DFT results

compound & symmetry & system & method & remark & result \\
\hline
zinc-blende SiGe & F-43m & vacancy of Ge next to a vacancy of Si, an ordered alloy & HSE & v_Ge–v_Si(0) can rearrange into a lower defect; v_Ge–v_Si can rearrange into a lower defect; another spin is within 0.1 eV & magnetic moment (q = 0) 2 μB \\
diamond cubic silicon & Fd$\bar{3}$m & S–Sb complex (S$_{Si}$–Sb$_{Si}$) & HSE & - & magnetic moment (q = +1) 0 μB; magnetic moment (q = 0) 1 μB \\
beta-gallium oxide & - & Ge–N complex (Ge$_{Ga}$–N$_{O}$) & HSE & - & magnetic moment (q = +2) 0 μB; magnetic moment (q = +1) 1 μB; magnetic moment (q = 0) 0 μB \\
baddeleyite-type hafnium oxide & - & Mg–Ti complex (Mg$_{Hf}$–Ti$_{Hf}$) & HSE & - & magnetic moment (q = 0) 0 μB; magnetic moment (q = -2) 0 μB; magnetic moment (q = -3) 1 μB \\
β-silicon nitride & - & B–Ge complex (B$_{Si}$–Ge$_{Si}$) & HSE & some electrons of B_Si–Ge_Si(-3) may be the host's own & magnetic moment (q = -3) 0 μB \\
HZO (HfZrO$_4$) & Pc & Ga–Sr complex (Ga$_{Hf}$–Sr$_{Hf}$), ordered arrangement of the alloy atoms & HSE & the host may rearrange around Ga_Hf–Sr_Hf(-1) & magnetic moment (q = -1) 0 μB \\
wurtzite aluminum nitride & P6$_3$mc & H–N complex (H$_{i}$–N$_{i}$) & HSE & H_i–N_i(-4) may not be converged & magnetic moment (q = -4) 0 μB \\
4H-silicon carbide & - & Al–Si complex (Al$_{Si}$–Si$_{C}$) & HSE & Al_Si–Si_C(+4) may not be converged & magnetic moment (q = +4) 1 μB \\
sphalerite-type cadmium telluride & - & As–vacancy complex (As$_{Te}$–v$_{Cd}$) & HSE & the host may rearrange around As_Te–v_Cd(-1); As_Te–v_Cd can rearrange into a lower defect & magnetic moment (q = -1) 0 μB \\
alpha-quartz silica & P3$_2$21 & As–F complex (As$_{Si}$–F$_{i}$) & HSE & the host may rearrange around As_Si–F_i(-2) & magnetic moment (q = -2) 0 μB \\
sapphire (alumina) & - & H–H complex (H$_{i}$–H$_{i}$) & HSE & - & magnetic moment (q = +2) 0 μB; magnetic moment (q = 0) 0 μB; magnetic moment (q = -2) 0 μB \\
zinc-blende GaSb & F-43m & vacancy of Ga next to interstitial H & HSE & - & magnetic moment (q = -1) 1 μB; magnetic moment (q = -2) 0 μB \\